formula, space group, system, functional, remark, result
CaAg2GeS4, I222, +1.5% uniaxial strain along [100], LDA, "doubtful: differences from other cells or methods may come from unequal k-meshes, smearings or other settings", lowest optical phonon at the zone centre (negative if imaginary) 51.85 cm⁻¹
trigonal Ge2 O6 Zr1, "P-31m, #162", -, G0W0+BSE, -, binding energy of the lowest direct exciton 0.614 eV; energy of the lowest bright exciton 5.245 eV; refractive index at 589 nm with excitons 2.122
tetragonal Ag1 K2 O4 Sb1, "I-4, #82", (001)-plane biaxial strain: -2%, PBEsol, -, volume 18.0 Å³ per atom
Ca3ZnO4, Pm, -, RPA@r2SCAN, -, energy of formation -2.70 eV per atom
rhombohedral As3 B1 In3 Sb1, "R3m, #160", -, HSE06, doubtful, calculated band gap 0.35 eV
CuAu-I-type MnPd, -, -, PBEsol, not the ground state; without LO-TO splitting, top optical phonon 224 cm⁻¹
rhombohedral As1 Au1 Ba2, "R-3m, #166", -, HSE06, -, calculated band gap 1.11 eV
monoclinic Ca1 Ge4 O9, "C2, #5", -, PBEsol, -, volume 12.1 Å³ per atom
monoclinic Se3 Zr1, "P2_1/m, #11", -1% uniaxial deformation along [010], r2SCAN+D3(BJ), -, "energy relative to the unstrained cell 0.955 meV/atom; uniaxial stress, positive in tension -1.283 GPa"
trigonal Ag1 I6 K2 La1, "P-3m1, #164", -, vdW-DF3-opt1, -, mean electron mass 0.52 electron masses
tetragonal In5 P4 Sb1, "I-4, #82", -, PET-MAD-S 1.6 (machine-learned potential), -, energy of formation -0.32 eV per atom
monoclinic Ga1 In3 S2 Se4, "Cm, #8", -, HSE06, -, calculated band gap 2.28 eV
orthorhombic Ce1 Co1 Si2, "Cmcm, #63", -, AM05+SOC, -, calculated band gap 0.00 eV
rhombohedral Cr1 F6, "R-3, #148", under an applied pressure of 2 GPa, vdW-DF3-opt2, -, calculated band gap 1.87 eV
Zr4SiGe3, Pm, -, PET-MAD-S 1.6 (machine-learned potential), -, transverse speed of sound in a polycrystal 3.171 km/s; elastic Debye temperature 395.8 K
tetragonal Hg2 S5 Sn2 Zn1, "I-4m2, #119", -, r2SCAN, without LO-TO splitting, top optical phonon 282 cm⁻¹
VFeO3, R3, -, r2SCAN, doubtful, energy of formation -2.15 eV per atom
tetragonal Cu1 N1 V2 Zr1, "P4/mmm, #123", -, PET-OMAD-S (machine-learned potential), -, energy of formation -0.62 eV per atom
orthorhombic N3 Zr4, "Cmmm, #65", -, HSE06, -, volume 13.6 Å³ per atom
triclinic Co1 Fe1 Ga2 Mn8, "P-1, #2", -, PBEsol, doubtful, energy of formation -0.07 eV per atom
cubic Ga1 Rh7, "Fm-3m, #225", +1.6% uniaxial deformation along [001], GFN1-xTB (tight binding), without LO-TO splitting, top optical phonon 252 cm⁻¹
tetragonal Al5 Ir1 La1, "P4/mmm, #123", -, r2SCAN, -, lattice constant a 4.364 Å; lattice constant c 7.109 Å; density 5.716 g/cm³; mean distance to the nearest neighbour 2.707 Å
Ta3Al5, Pmmm, -, HSE06, -, calculated band gap 0.00 eV
tetragonal Mo1 Si2 W1, "P4mm, #99", -, PET-OMAD-S (machine-learned potential), -, lowest optical phonon at the zone centre (negative if imaginary) 185.3 cm⁻¹
tetragonal As1 Au3 Te4, "I-42m, #121", -, r2SCAN, -, volume 30.7 Å³ per atom
orthorhombic Ag1 Hf1 Pd1 Pt1, "Pmmm, #47", -, SevenNet-l3i5 (machine-learned potential), doubtful: it relaxed to a cell whose proportions differ from the given one's by over 8%, bulk modulus 167 GPa
FrRbAg2TeSe, C2/m, -, r2SCAN+D4+SOC, -, hole mass (harmonic mean over directions) 0.150 m_e
hexagonal Rb1 Sc1 Te2, "P6_3/mmc, #194", -, PET-MAD-S 1.6 (machine-learned potential), -, energy of formation -1.50 eV per atom
monoclinic Ag2 La2 S5 Se1 Sr2, "Cm, #8", -, PBEsol, doubtful, hole mass (harmonic mean over directions) 0.465 m_e
orthorhombic Bi1 Pt1 Te1, "Pmn2_1, #31", with the lattice vectors of PtSbTe, r2SCAN, -, mean distance to the nearest neighbour 2.691 Å; mean distance from the Bi site to its 4 nearest neighbours 2.806 Å
rhombohedral Ba2 S1 Se1, "R3m, #160", -, PBEsol, without LO-TO splitting, top optical phonon 203 cm⁻¹
rhombohedral Ac1 Br1 Ge1 Mg1, "R-3m, #166", under an applied pressure of 0.5 GPa, HSE06+D3(BJ), -, volume 29.0 Å³ per atom